formula  case  theory  remark  result
β-Si3N4(0001) with 6.0 NH2 and 6.0 NH per nm²  Cl atom (in Cl4Ta; bonded to Ta; one of 4 alike) of the adsorbed product of the step N-H* + TaCl5 → N-TaCl4* + HCl, coverage 0.67 per nm²  r2SCAN ΔSCF on r2SCAN+rVV10 geometries  not checked against measurements; the product may have lower forms  Cl 2p3/2 CLS relative to gas-phase TaCl₅ (Cl bonded to Ta, averaged over 5 atoms) -3.56 eV; initial-state contribution to the Cl 2p3/2 core-level shift relative to Cl bonded to Ta in gaseous TaCl₅, a mean over 5 such atoms -2.75 eV; screening-induced part of the Cl 2p3/2 core-level shift relative to the average of 5 Cl atoms bonded to Ta in free TaCl₅ molecules -0.81 eV
amorphous InGaZnO4 with 6.9 OH per nm²  Cl atom (in BCl; bonded to B) of the adsorbed product of the step O-H* + O-BCl2* → (O)2BCl* + HCl (earlier: BCl3 binds at O-H and loses Cl as HCl), coverage 0.86 per nm²  HSE06 ΔSCF on r2SCAN+rVV10 geometries  not checked against measurements; one small patch, and a learned potential made the glass; the surface is metastable, as it has a lower form; the product may have lower forms  Cl 2p3/2 core-level shift (CLS) from the line of Cl bound to B in gas-phase BCl₃ -2.82 eV
clean Mo(110) surface  Cl atom (bonded to Al, and to 2 Mo of the surface) of intact adsorbed AlMeCl2, coverage 0.89 × 10¹⁴ cm⁻²  PBEsol ΔSCF on r2SCAN+rVV10 geometries  not checked against measurements; at best metastable, as a reacted form is lower  core-level Cl 2p3/2 binding-energy shift (relative to Cl bonded to Al in gaseous AlMeCl2, after adding the adsorbate-free surface's work function) -1.80 eV
clean (010) face of orthorhombic NiSi (Pnma, shortest axis b)  Cl atom (bonded to Ta, and to Ni of the surface; Cl-Ta 2.39 Å, Cl-surface Ni 2.26 Å) of intact adsorbed TaCl5, coverage 0.89 × 10¹⁴ cm⁻²  RPBE ΔSCF on r2SCAN+rVV10 geometries  not checked against measurements; the thin slab distorts; the surface is metastable, as it has a lower form; at best metastable, as a reacted form is lower  ΔE_B(Cl 2p3/2) + Φ(adsorbate-free surface), relative to the average over 5 Cl bonded to Ta in gaseous TaCl₅ -2.18 eV
(2×2)-O/Ru(0001) (0.25 ML, hcp hollow)  Cl atom (in Cl3Si; bonded to Si, and to Ru of the surface; one of 4 alike) of the adsorbed product of the step Si2Cl6 → SiCl3* + SiCl3* (SiCl3 = trichlorosilyl), coverage 0.99 × 10¹⁴ cm⁻²  r2SCAN ΔSCF on r2SCAN+rVV10 geometries  not checked against measurements; the product may have lower forms  Cl 2p3/2 BE shift (after adding the work function of the surface without adsorbates, reference: Cl attached to Si in Si₂Cl₆ vapor) -1.82 eV; Cl 2p3/2 BE shift, initial-state part (adsorbate-free surface WF added, reference: Cl bonded to Si in gas-phase Si₂Cl₆) 0.76 eV; electronic relaxation part of the work-function-corrected chlorine 2p3/2 XPS shift vs. Cl attached to Si in Si₂Cl₆ vapour (Φ of the adsorbate-free surface added) -2.58 eV
α-cristobalite SiO₂(101) surface with 4.9 single silanol groups per nm²  Cl atom (in CH3AlClO3; bonded to Al; accepting an H bond from O) of the adsorbed product of the step O-AlMeCl* + O3 → O-AlCl(CH2-OOOH)* (earlier: AlMe2Cl monomer binds at O-H and loses Me as CH4), coverage 0.61 × 10¹⁴ cm⁻²  PBEsol ΔSCF on r2SCAN+rVV10 geometries  not checked against measurements; the product may have lower forms  ΔBE Cl 2p3/2 vs. gaseous AlMe2Cl reference (Cl bonded to Al) -0.43 eV
amorphous HfO₂ surface with OH at an areal density of 6.7 nm⁻²  Cl atom (bonded to Hf of the surface) of reacted WCl6 (split into Cl5W (on Hf and O) and Cl (on Hf)), coverage 0.84 × 10¹⁴ cm⁻²  r2SCAN ΔSCF on r2SCAN+rVV10 geometries  not checked against measurements; one small patch, and a learned potential made the glass; other products may be lower  Cl 2p3/2 core-level shift (CLS) from the line of Cl bound to W in gas-phase WCl₆ -3.11 eV; initial-state term of ΔE_B(Cl 2p3/2) relative to Cl attached to W in WCl₆ gas -2.67 eV; final-state effect on the Cl 2p3/2 core-electron binding energy shift from Cl bonded to W in gaseous WCl₆ -0.44 eV
clean Cu(100) surface  Cl atom (in Cl2HSi; bonded to Si, and to Cu of the surface) of reacted SiHCl3 (split into Cl2HSi (on Cu) and Cl (on Cu)), coverage 0.99 × 10¹⁴ cm⁻²  r2SCAN ΔSCF on r2SCAN+rVV10 geometries  not checked against measurements; other products may be lower  Cl 2p3/2 BE shift (after adding the work function of the surface without adsorbates, reference: Cl attached to Si in SiHCl₃ vapor) -3.04 eV; Cl 2p3/2 BE shift, initial-state part (adsorbate-free surface WF added, reference: Cl bonded to Si in gas-phase SiHCl₃) -0.03 eV; electronic relaxation part of the work-function-corrected chlorine 2p3/2 XPS shift vs. Cl attached to Si in SiHCl₃ vapour (Φ of the adsorbate-free surface added) -3.01 eV